Computed values

formula; space group; system; theory; result
Ti3GeO8; C222; electrons; r2SCAN + spin-orbit coupling; "Seebeck coefficient at 900 K (doping 1e+18 per cm³) -701 μV/K; Seebeck coefficient at 900 K (doping 1e+19 per cm³) -503 μV/K; Seebeck coefficient at 900 K (doping 1e+20 per cm³) -305 μV/K; Seebeck coefficient at 900 K (doping 1e+21 per cm³) -119 μV/K"
C₂H₃KN₈O₂; P-1; -; r2SCAN+rVV10; "vibrational free energy (50 K) 163 meV/atom; vibrational free energy (100 K) 162 meV/atom; vibrational free energy (200 K) 154 meV/atom; vibrational free energy (298 K) 143 meV/atom; vibrational free energy (600 K) 84 meV/atom; vibrational free energy (1000 K) -35 meV/atom"
Ba₂Sn₃O₈; C2/m; electrons; HSE06 + spin-orbit coupling; "Seebeck coefficient at 600 K (doping 1e+18 per cm³) -459 μV/K; Seebeck coefficient at 600 K (doping 1e+19 per cm³) -265 μV/K; Seebeck coefficient at 600 K (doping 1e+20 per cm³) -101 μV/K"
CaMg₂Au₄; I4/mmm; -; r²SCAN; "plasma energy 5.4 eV; root mean square Fermi speed 0.88 ×10⁶ m/s; coupling weighted logarithmic mean phonon energy 9.2 meV; coupling weighted root mean square phonon energy 14 meV; lambda times mean square phonon energy 57 meV²; phonon energy below which half of lambda lies 7.8 meV"